First-principles data

| compound | space group | system | theory | remark | ballistic conductance Gb [G₀] | ballistic conductance per unit area [×10¹⁵ S/m²] | ratio of ballistic conductance per cross-sectional area to that of the bulk | ratio of electrical conductivity to that of the bulk for a common constant relaxation time |
|---|---|---|---|---|---|---|---|---|
| OsSi | Pm-3m, No. 221 | freestanding nanowire (growth direction [100], diameter 1.15 nm), 24 atoms/cell, cell formula Os12Si12, 300 K, I ∥ wire axis | RPBE on rescaled r²SCAN geometries | not checked against measurements; run without spin, though it may be magnetic | 11.4 | 0.835 | 1.83 | 0.864 |